DFT results

| crystal | symmetry | functional | theoretical E_gap [eV] |
|---|---|---|---|
| F₅RbRh | Imma, No. 74 | r2SCAN | 0.88 |